Task: estimate the r²SCAN result for Re5FeB2 (Amm2).
Answer: K$_0$ 347 GPa

Task: estimate the HSE06 result for Pb3Zn3WSi2O12F2 (P321).
Answer: enthalpy of formation -2.03 eV atom⁻¹

Task: estimate the r²SCAN result for TaRhGe (No. 62).
Answer: Rh d-band centre (occupied states only) -3.26 eV

Q: What does HSE06 give for pertechnetyl fluoride (TcO$_3$F) (No. 14)?
A: The calculated bandgap is 3.88 eV.

Q: What does r²SCAN give for Re$_3$Rh (No. 194)?
A: The mass density is 19.09 g/cm3, the energy relative to the most stable decomposition products is -52 meV atom⁻¹, the cohesive energy (E$_{coh}$) is 7.19 eV atom⁻¹ and the total density of states (TDOS) at E$_F$ is 0.85 per eV per atom.

Task: estimate the evGW0 result for rock-salt sodium chloride.
Answer: calculated bandgap 8.99 eV
Experimentally, it has a band gap of 8.6 eV (NaCl structure).

Q: What does r²SCAN+U give for manganese dioxide (MnO$_2$) (No. 58) (element: Li)?
A: The V$_{avg}$ for Li intercalation is 3.43 V and the Li intercalation capacity is 100 mAh/g.

Task: estimate the r²SCAN result for Y$_2$Pt$_2$Cu$_{15}$ (No. 12).
Answer: enthalpy of formation -0.25 eV atom⁻¹